{"compound": "Fe4CoNiPd2Al8", "space_group": "#139", "system": "double counting: fixed, bands: pbesol, kelvin: 600", "method": "PBEsol+DMFT at 600 K with a fixed double counting", "minimum of the magnetic-ion character at the VBM and at the CBM (DMFT, 0 if gapless or if the gap is set by a wide band) [%]": 0.00}
{"compound": "Mn4PbAs2", "space_group": "#166", "method": "r2SCAN", "G [GPa]": 19, "Young's modulus [GPa]": 51}